Crystal, Symmetry, System, Functional, Remark, Result
Rh2O3(II)-type aluminum oxide, -, "N-for-O substitution (NO), Wyckoff position 8d at (0.15, 0.39, 0.4), chemical potential limit that minimizes the defect formation energy", r2SCAN with HSE06 band edges, -, charge-state +2 formation energy (EF at the VB maximum) 0.53 eV
InxAl1−xN (x = 0.25)/AlxGa1−xN (x = 0.8125) interface (substrate: GaN(0001)), -, -, HSE06 + spin-orbit coupling, this method failed a lab check: barrier for holes, valence band lineup (first layer measured from the second layer) 0.123 eV
TiPt2S6, C2/m, -, r2SCAN+rVV10 shifted to the HSE06 gap, -, absorption coefficient at 589 nm from direct transitions 20 per μm
PbAg2GeS4, Ama2, -, r2SCAN + spin-orbit coupling, "The undoped crystal's own electrons and holes change the coefficient by 10 μV/K or more up to 10¹⁸ per cm³ at 900 K, and the second set's often at heavier doping and lower temperature too. Those values hang on the gap, and on giving electrons and holes the same relaxation time. r2SCAN usually makes a gap too narrow", "S (undoped, τ ∝ 1/DOS, 600 K) 27 μV/K"
CoBF5, C2/c, -, r2SCAN+U, -, one-dimensional r.m.s. amplitude of vibration of cobalt atoms at 0 K 0.047 angstrom; one-dimensional r.m.s. amplitude of vibration of boron atoms at 0 K 0.058 angstrom; one-dimensional r.m.s. amplitude of vibration of fluorine atoms at 0 K 0.071 angstrom
SrCu2(BO3)2, I-42m, at 300 K, r²SCAN, -, a-axis lattice thermal conductivity of a single 100 nm grain 2.3 W m-1 K-1; intragranular κ_lat along the b axis (grain size 100 nm) 2.3 W m-1 K-1; grain-interior phonon thermal conductivity parallel to c at 100 nm grain size 1.1 W m-1 K-1
scheelite-type OsRbO4, -, -, r²SCAN, -, main component Vzz of the EFG tensor at Os -14.0 ×10²¹ V/m²; asymmetry parameter η of the Os EFG tensor 0.00
Sn4Au2Co, C2/m, -, r²SCAN, -, absolute value of the nuclear quadrupole coupling constant of gold 257 MHz; highest Au NQR frequency 131 MHz
non-crystalline TiO2, -, "Pd-for-Ti substitution (PdTi), site-to-site average", HSE06, this method failed its lab check; a learned potential made the glass, (2-/4-) transition level above the valence band 3.59 eV; (2-/4-) transition level below the conduction band 0.65 eV
SnCoFeZr, F-43m, -, r2SCAN + spin-orbit coupling, -, magnetocrystalline anisotropy energy per unit volume -0.36 MJ/m³; magneto-crystalline anisotropy energy E_MCA -0.071 meV per magnetic atom
AlIrCaSr, R3m, -, r2SCAN+rVV10, -, main component Vzz of the EFG tensor at Ir 6.50 ×10²¹ V/m²; asymmetry parameter η of the Ir EFG tensor 0.00; absolute value of the nuclear quadrupole coupling constant of iridium 128 MHz; highest Ir NQR frequency 64.1 MHz
V2Co3Zn, P4/mmm, -, r2SCAN + spin-orbit coupling, -, magnetocrystalline anisotropy energy per unit volume -0.19 MJ/m³; magneto-crystalline anisotropy energy E_MCA -0.028 meV per magnetic atom